Formula	Symmetry	Case	Method	Theoretical energy gap [eV]
GdRh	Pm-3m	at 4 GPa	PBE	0.00